DFT results

r2SCAN gives a Ti-on-B substitution in BN (boron nitride) in F-43m (total magnetic moment 0 μB for q = +1 and 1 μB for q = 0) (remark: from an extrapolated curve; such barriers missed their lab check, and real ones can be far lower) a classical electron-capture energy barrier from the crossing of the configuration-coordinate curves, initial charge +1 of 1.22 eV.

HSE06 gives an O vacancy in wurtzite beryllium monoxide (total magnetic moment 0 μB for q = 0 and 1 μB for q = -1) (remark: one charge is never the lowest (negative U); the carrier changes its orbital on the way; from an extrapolated curve; such barriers missed their lab check, and real ones can be far lower) a classical electron-capture energy barrier from the crossing of the configuration-coordinate curves, initial charge 0 of 0.04 eV.

r2SCAN gives the N interstitial in monoclinic zirconium(IV) oxide (spin-polarized, total moment 1 μB at charge state 0 and 0 μB at charge state -1, not the lowest-energy structure but a metastable one at charge state 0) (remark: one charge is never the lowest (negative U); such barriers missed their lab check, and real ones can be far lower) a classical electron-capture energy barrier from the crossing of the configuration-coordinate curves, initial charge 0 of 0.26 eV and a Marcus barrier for conduction-band electron capture by the 0 charge state of 0.19 eV.

DD-r²SCAN predicts that B on Ga's site next to Ca on Ga's site in wurtzite GaN in P63mc (net spin 2 μB at charge +1 and 1 μB at charge 0) (remark: the same atoms are lower as another defect; from an extrapolated curve; such barriers missed their lab check, and real ones can be far lower) has a classical electron-capture energy barrier from the crossing of the configuration-coordinate curves, initial charge +1 of 2.39 eV, a classical barrier for hole capture at charge state 0 (configuration-coordinate diagram) of 0.02 eV and a Marcus barrier for hole capture in charge state 0 of 0.03 eV.